Simulation summary

At the a learned potential, harmonic, on a structure that the potential relaxed and DFT didn't level, Li4Ir [I41/amd] (element: Li) shows a minimum optical mode frequency at Γ from a machine-learning force field (MLFF, imaginary modes negative) of -95 cm^-1, a ML-potential frequency of the top Gamma-point phonon excluding the LO shift of 478 cm^-1, a lowest phonon frequency at cell-doubling wavevectors from a machine-learning potential (negative if imaginary) of -93 cm^-1, a most negative phonon frequency (MLIP, 0 if no imaginary modes) of -95 cm^-1 and a maximum phonon frequency (machine-learning potential) of 478 cm^-1.
At the r2SCAN meta-GGA level, WAsSe [R-3m] shows a clamped-ion dielectric permittivity ε(∞) of 14.93, a wavenumber of the softest optical phonon of 41 cm^-1, a highest zone-centre phonon wavenumber with the longitudinal-optical (LO) correction of 351 cm^-1, a refractive index for light polarised along the slowest principal axis of 4.30 and an average transverse effective charge of tungsten of -1.96 e.
At the r2SCAN meta-GGA level, SrLaNb2O6 [Fm-3m] shows a spin polarization P of the electric current (P < 0 for minority spin) of 0.0 %, a minimum plasma frequency over all directions of 4.03 eV, a plasma frequency maximized over polarization directions of 4.03 eV, a resistivity scaling figure of merit ρ0 × λ of 17.7 10⁻¹⁶ Ω m², a best-axis resistivity scaling figure of merit ρ0 × λ of 17.7 10⁻¹⁶ Ω m² and a resistivity × electron MFP, worst axis of 17.7 10⁻¹⁶ Ω m².
According to r2SCAN meta-GGA, MoPN [Pmn2₁] has a density of 6.30 g/cc and an energy relative to competing phases of 97 meV per atom.
According to r2SCAN meta-GGA, Ca₃Bi₂Ti₃O₁₂ [Ia3̄d] has a clamped-ion dielectric permittivity ε(∞) of 4.53, a frequency of the lowest Γ-point optical mode of 35 cm^-1 and a highest zone-centre phonon wavenumber with the longitudinal-optical (LO) correction of 797 cm^-1.
At the r2SCAN+rVV10 level, Pb₂InI₅ [I4/mcm] shows an electron effective mass for density of states calculations of 1.00 mₑ, a lightest principal electron mass of 0.31 mₑ, a largest principal value of the conduction-band effective mass tensor of 35.38 mₑ, an energy separation to the next conduction band at the CBM of 0.61 eV, a valence-band DOS effective mass of 1.18 mₑ and an effective hole mass mh* along the direction of smallest mass of 0.78 mₑ.
According to r2SCAN meta-GGA, MgTi₅N₆ [C2/m] has a spin polarization P of the electric current (P < 0 for minority spin) of 0.0 %.
According to a calculation of effective masses (r2SCAN on HSE06's structure, without spin-orbit coupling), SrGa₂O₄ [Fd3̄m] has an effective hole mass mh* along the direction of smallest mass of 3.80 mₑ, a hole effective mass in the heaviest direction of 3.80 mₑ, a splitting between the top two valence bands at the VBM of 0.00 eV, a smallest r2SCAN-calculated vertical energy difference between the electron band and the next band near the CB edge of 3.45 eV and a minimum VB1–VB2 splitting over states near the VBM of 0.00 eV.